First-principles data

lanthanum- and scandium-doped Pca2_1 ZrO2 with the two dopants on 6.25% and 6.25% of the cation sites respectively and 3.12% of the O sites vacant for charge compensation (stress-free, one quasi-random Zr28La2Sc2O62 cell, single domain, axis 1 the long one and 3 along the polarization as counted from fluorite) was studied in r2SCAN+rVV10 (remark: not checked against measurements; a more distorted form of the stress-free polar phase is lower), where its piezoelectric constant e33 equals -1.45 C/m², its piezoelectric constant e31 equals -0.98 C/m², its piezoelectric constant e32 equals -1.67 C/m², its piezoelectric constant e15 equals -0.09 C/m² and its piezoelectric constant e24 equals 0.64 C/m².
The band of the antisymmetric C-H stretch of CH3 bonded to Mg and Si (mixed with the antisymmetric C-H stretch of CH3 bonded to Si; 2 modes per cell) at the reacting site after the step SiMe3(NMe2) → SiMe3* + NMe2* on clean MgO(100) slab (1.4 nm² cell) was studied in HSE06-D3(BJ) (remark: the product may have lower forms), where its mean length of the stretching bonds equals 1.094 Å.
An O atom (in O3; bonded to O, and to Si of the surface) of reacted O3 (turned into CH3O3 (with CH3 from the slab, on Si)) on TMS-silylated amorphous SiO2 with 2.1 O-SiMe3 and 2.1 OH per nm² (coverage 0.69 per nm²) was studied in r2SCAN ΔSCF on r2SCAN+rVV10 geometries (remark: its lab check passed, but had no case like this; one small patch, and a learned potential made the glass; the surface is metastable, as it has a lower form; other products may be lower), where its core-level O 1s binding energy (from the vacuum level of the adsorbate-free surface, calibrated to one measured line) equals 537.51 eV, its core-level O 1s binding-energy shift (relative to the substrate's own line) equals -0.07 eV, its initial-state part of the O 1s shift (relative to the substrate's own line) equals 0.43 eV and its final-state (screening) part of the O 1s shift (relative to the substrate's own line) equals -0.50 eV.
Within DD-PBE0 on HSE06 geometries, a Ge_Al-N_O pair in sapphire (Al2O3) (charge -1, spin 1/2, about C1 symmetry, nucleus: Al with 6 O at 1.84 to 2.00 Å, 3.42 Å from the atom with the most spin) (remark: this charge is never the stable one) is found to have a quadrupole coupling eQVzz/h of ²⁷Al of -4.43 MHz and a net spin on the atom (in its Voronoi cell) of 0.004 electrons.
In_Si in Rh1 Si1 (No. 62) was studied in PBEsol on r2SCAN geometries (remark: not checked against measurements), where its solution energy (against bulk In and bulk Si) equals 2.05 eV.
An ordered substitutional alloy with B occupying 1/8 of the Ga sites in Ga1 N1 (No. 186) (wurtzite structure, neutral Ga7BN8 cell of symmetry P3m1, in tension along [0001], other stresses relaxed) was studied in r2SCAN, where its volume change (at 8.4% tensile strain) equals 5.8 %, its volume change (at 8.8% tensile strain) equals 6.1 % and its volume change (at 10% tensile strain) equals 7.1 %.
An O atom (bonded to 3 In and 1 Ga; 3.29 Å from the defect) at interstitial H (charge +1; as a hydroxyl; nearest metals Ga at 2.6 Å, In at 2.6 Å, In at 2.8 Å, In at 3.0 Å and In at 3.3 Å) in amorphous In-Ga-Zn oxide (In:Ga:Zn = 4:1:1) was studied in r2SCAN (remark: such values missed their lab check; a learned potential made the glass; the structure isn't a minimum in HSE06; includes a lasting rearrangement of the glass), where its quadrupole coupling C_Q of ¹⁷O equals -2.48 MHz and its field-gradient asymmetry η equals 0.53.
the gas-phase oxidative addition IrH(PF3)3 + CH3CH2I → IrH(C2H5)I(PF3)3 was studied in PW6B95-D3(BJ)//ωB97X-D3(BJ) (remark: the same calculation in ωB97M-V missed its lab check on transition metals' reaction enthalpies), where its reaction enthalpy at 298 K equals -128.2 kJ/mol.
the reaction CH3OH* → CH3* + OH* on Ru(0001) precovered with 2.9 tmm per nm² (1.02 nm² cell, tmm: trimethylenemethane) was studied in r2SCAN+rVV10//rev-vdW-DF2 (remark: the same calculation in rev-vdW-DF2 missed its lab check on clean surfaces' barriers; a lower path, on which other bonds change too, may exist; only an estimate, as no saddle converged), where its activation barrier from the adsorbed reactant equals 1.84 eV, its reverse activation barrier from the separately adsorbed products equals 2.69 eV and its energy of the transition state relative to the gas-phase reactant equals 1.54 eV.
the gas-phase dissociative ionization e⁻ + ScEt2(NH2) → ScEt2 + NH2⁺ + 2 e⁻ was studied in r2SCAN-D4//ωB97X-D3(BJ) (remark: not checked against measurements), where its thermochemical threshold energy at 0 K equals 15.42 eV.
the gas-phase reaction Hf(NMe2)(OMe)3 → Hf(OMe)3 + NMe2 was studied in a collision-limit estimate on ωB97M-V//PBE0-D3(BJ) (remark: not checked against measurements), where its log10 of an upper bound on the high-pressure rate constant in s⁻¹ (200 °C) equals -21.8, its log10 of an upper bound on the high-pressure rate constant in s⁻¹ (300 °C) equals -14.6 and its log10 of an upper bound on the high-pressure rate constant in s⁻¹ (400 °C) equals -9.5.
gaseous VH(vinyl)3 (name: hydridotrivinylvanadium) was studied in ωB97X-D3(BJ), where its zero-point energy equals 3.560 eV.
Within r2SCAN-D4//ωB97X-D3(BJ), the gas-phase dissociation RhCp(NCMe) → RhCp + MeCN (NCMe: acetonitrile) (remark: not checked against measurements) is found to have a bond dissociation energy at 0 K of 1.92 eV.
An O atom (bonded to 2 Ga and 1 Zn; 2.73 Å from the defect) at an O vacancy holding one H (charge +1; as H on metal; the missing O was bonded to 2 Ga and 1 Zn; nearest metals Ga at 1.7 Å, Zn at 2.2 Å, Ga at 2.9 Å, Ga at 3.0 Å and Zn at 3.3 Å) in amorphous In-Ga-Zn oxide (In:Ga:Zn = 1:2:1) was studied in r2SCAN (remark: not checked against measurements; a learned potential made the glass; includes a lasting rearrangement of the glass; without the cell's charged background, about 0.2 eV higher per unit of positive charge; with the core hole its sign may differ), where its initial-state O 1s binding-energy shift (relative to its element's mean in the defect-free film) equals -0.69 eV and its initial-state O 1s binding-energy shift (relative to the same atom without the defect) equals 0.04 eV.
Within r2SCAN, wurtzite Al0.67Sc0.33N with 2.08% Mg and 2.08% Si on the cation sublattice (stress-free, one quasi-random Al30Sc16SiMgN48 cell, lowest unconstrained path found for polarization reversal in 48 formula units) (remark: not checked against measurements) is found to have a switching barrier of 59.8 meV per formula unit.
Within PBEsol ΔSCF on r2SCAN+rVV10 geometries, a surface N atom (bonded to H and 3 Ti, and to Hf of the adsorbate; donating an H bond to I; 0.1 Å above the adsorbate-free surface's top heavy atom; one of 3 alike) beside intact adsorbed HfI4 on TiN(111), with a full layer of NH in the places of the next N (coverage 1.08 per nm²) (remark: its lab check passed, but had no case like this; an idealized termination) is found to have a core-level N 1s binding energy (from the Fermi level, calibrated to one measured line) of 397.01 eV and a core-level N 1s binding-energy shift (relative to the substrate's own line) of -0.42 eV.